crystal  symmetry  system  functional  remark  result
α-cristobalite SiO$_{2}$(101) with 4.9 Q3 silanols per nm²  -  etch step (*O)2Si(OH)2 + H2O(g) + H2O(g) → (*O)Si(OH)3 + *OH + H2O(g) (H2O breaking the Si-O back bond, with a second H2O as the proton's relay; once the site has reacted with 1 H2O), 1.63 nm^2 surface supercell  r²SCAN+rVV10  -  Bader charge of the reacting Si at the TS 3.35 e
Al1 Pt1  P2$_{1}$3, no. 198  isolated [110] wire in vacuum, 0.95 nm in diameter,, periodic Al$_{17}$Pt$_{17}$ cell of 34 atoms, current parallel to the wire, at 300 K  PBEsol on rescaled r²SCAN geometries  not checked against measurements; partly reconstructed from the ideal cut; very sensitive to the Fermi level  ballistic conductance G$_{b}$ 1.46 G₀; area-normalized ballistic conductance 0.159 ×10¹⁵ S/m²; ballistic G/A as a fraction of the bulk value 0.787; conductivity normalised by its bulk value at the same constant τ 0.604
surface dissociation step Ti(NH$_{3}$)F$_{4}$* + * → Ti(NH$_{2}$)F$_{4}$* + H* on N/Ti-terminated TiN(100)  -  -  rev-vdW-DF2  this method puts whole depositions too far uphill  ΔE of reaction with adsorbates at infinite separation 0.48 eV
diamond cubic Si  Fd-3m  interstitial Tc, charge -1, spin 1, about Td symmetry, nucleus: Tc with 10 Si at 2.44 to 2.72 Å, part of the defect and with the most spin  PBEsol on HSE06 geometries  sensitive to the k-mesh  Voronoi atomic spin population ρ 0.475 electrons
amorphous 1:3:2 indium-gallium-zinc oxide  -  O atom (bonded to 2 Ga at 1.81 to 1.82 Å), pristine, quenched model 5  DFT (r2SCAN)  such values missed their lab check; a learned potential made the glass; the sign means little, as η is near 1  C_Q(¹⁷O) -5.16 MHz; asymmetry η$_{Q}$ of the quadrupole coupling tensor 0.99
formation of MoONCl$_{3}$* and H* from MoO(NH)Cl$_{3}$* on the Mo/N-terminated β-Mo$_{2}$N(001) slab  -  -  harmonic transition-state theory on RPBE//rev-vdW-DF2  a much lower path may exist  log10(k$_{1}$/s⁻¹), forward step, T = 200 °C -5.5; log10(k$_{1}$/s⁻¹), forward step, T = 300 °C -2.1; log10(k$_{1}$/s⁻¹), forward step, T = 400 °C 0.4; log10 of the site-normalized backward rate constant in s⁻¹ at unit coverages, 300 °C 6.7
atomic Al adsorbed on Al-terminated θ-CuAl2(001) precovered with 2.7 dmap per nm²  -  1.83 nm² cell, dmap: 1-dimethylamino-2-propoxide  rev-vdW-DF2  the surface itself rearranges; the search may have missed a lower arrangement of the layer  adsorbate-induced work function change -0.29 eV; ω$_{max}$ of the adsorbate (harmonic) 375 cm^-1
the reaction CHCCHCO* → CCCHCO* + H* on Ru(10-11)  -  -  harmonic transition-state theory on RPBE//rev-vdW-DF2  -  log10(k$_{1}$/s⁻¹), forward step, T = 200 °C 4.8; log10(k$_{1}$/s⁻¹), forward step, T = 300 °C 6.4; log10(k$_{1}$/s⁻¹), forward step, T = 400 °C 7.4; log10 of the site-normalized backward rate constant in s⁻¹ at unit coverages, 300 °C 6.1; common logarithm of the reaction probability per molecule striking the surface from the gas at 300 °C 0.0
gaseous VF4  -  name: vanadium tetrafluoride  ωB97M-V//ωB97X-D3(BJ)  -  V 3d character of the added electron's orbital in the geometry-optimised anion 74 %; F 2p character of the added electron's orbital in the geometry-optimised anion 20 %; fraction of the relaxed anion's excess-electron orbital outside the occupied free-atom shells 6 %; √⟨r²⟩ of the excess-electron orbital at the anion's equilibrium structure 1.1 Å
Al1 Ru1  Pm$\bar{3}$m, no. 221  substrate-free layer, 1.9 nm thick, parallel to the (110) plane, slab of 9 atomic layers, ordered N adlayer (7.9 atoms/nm²) on the top surface, 300 K, transport along [1$\bar{1}$0]  DFT (r2SCAN)  not checked against measurements  ballistic conductance divided by width (G$_{b}$/W) 18.0 G₀/nm; area-normalized ballistic conductance 0.735 ×10¹⁵ S/m²; ballistic G/A as a fraction of the bulk value 0.540; conductivity normalised by its bulk value at the same constant τ 0.348
β-SiC  -  diffusion of interstitial Pt, path: the lowest for long-range travel, charge 0  DFT (r2SCAN)  not checked against measurements  migration barrier at a hydrostatic volumetric strain of -1.5% 2.212 eV; migration barrier at a hydrostatic volumetric strain of +1.5% 2.180 eV; lowest migration barrier over all orientations under -2% biaxial strain in the (001) plane 2.184 eV; lowest migration barrier over all orientations under +2% biaxial strain in the (001) plane 2.107 eV; diffusion barrier for the most favourable orientation under uniaxial [110] loading, strain -1% 2.204 eV; diffusion barrier for the most favourable orientation under uniaxial [110] loading, strain +1% 2.094 eV
solid Zr(C5H4Me)2Cl2  -  molecular crystal, space group Pnma, 4 formula units per primitive cell, hypothetical packing copied from the Hf analogue  rev-vdW-DF2  -  ρ$_{calc}$ 1.764 g/cm3; min(a, b, c) 6.464 Å; second largest of the lattice parameters a, b and c 12.167 Å; greatest of the three unit-cell edge lengths 15.338 Å; Γ-point frequency of the lowest optical branch 25 cm^-1